Compound; Symmetry; System; Theory; Result
wurtzite GaN; P63mc; Ta on Ga's site, charge +1, spin 1/2, about Cs symmetry, nucleus: Ga with 4 N at 1.94 to 1.98 Å, 3.31 Å from the atom with the most spin; r2SCAN on HSE06 geometries; "quadrupole coupling eQVzz/h of ⁶⁹Ga 8.62 MHz; net spin on the atom (in its Voronoi cell) 0.017 electrons"
beta-Ga2O3; C2/m; Ir on Ga's site, charge +2, spin 1, on the Ga site with 6 O at a mean 2.00 Å, about Cs symmetry, nucleus: Ga with 4 O at 1.81 to 1.94 Å, 3.39 Å from the atom with the most spin; HSE; "quadrupole coupling eQVzz/h of ⁶⁹Ga 31.2 MHz; field-gradient asymmetry η 0.00; net spin on the atom (in its Voronoi cell) 0.005 electrons; net s spin on the atom (in its PAW sphere) 0.001 electrons; net p spin on the atom (in its PAW sphere) 0.004 electrons; net d spin on the atom (in its PAW sphere) 0.002 electrons"